Computed values

With HSE06, we obtain for a neutral La interstitial in La2BiTe (I41/amd) (32-atom cell, from the pure elements) (remark: doubtful: it includes the strain energy of another functional's geometry) an E_form of 4.07 eV.
Calculations on the N_{C} defect (site 4 of 5) in niobium tungsten carbide (Nb4W2C5) (C2) (on 1 of 15 sublattice sites) with PBEsol yield a near-Fermi-level density of states (DOS, window half-width ≈ 0.4 eV) of 0.406 states/eV per atom.
With DD-r2SCANH, we obtain for the neutral V_{Mg} defect (next to 3 S and 1 Se) in Mg2Zn3S4Se (Cm) (supercell of 30 atoms) a calculated E_LUMO − E_HOMO of 0.000 eV and a maximum site-projected spin moment of 0.564 μ_B.
Calculations on the neutral Te_{Ge} defect in CoGeTe (Pbca) (supercell of 24 atoms) with r2SCAN (remark: doubtful: the moment doesn't fit the electron count, so bands are partly filled on this k-mesh) yield a total magnetic moment per cell of 1.666 μ_B and a maximum site-projected spin moment of 0.650 μ_B.
Calculations on Hf3Cu4Si2 (P-62m) with r2SCAN yield a lattice parameter along the a axis of 6.256 Å, a c-axis lattice parameter of 3.960 Å, a D_calc of 10.47 g/cm³, a ⟨dNN⟩ of 2.476 Å and an average distance between Si and its 3 nearest neighbours of 2.403 Å.
Calculations on the La-Rh-Ga compound LaRhGa (P6_3/mmc) with HSE06 (remark: doubtful: it includes the strain energy of another functional's geometry) yield an E_form of -0.90 eV per atom.
With vdW-DF2, we obtain for the (11-20) surface of In4P2AsSb (P3m1) (6.4 Å film) (remark: doubtful: it includes the strain energy of another functional's geometry) an E_surf of 0.40 J m⁻².
Calculations on the P_{Te} defect in titanium telluride (Ti2Te3) (R-3) (on 1 of 18 sublattice sites) with HSE06 yield a near-Fermi-level density of states (DOS, window half-width ≈ 0.4 eV) of 0.452 states/eV per atom.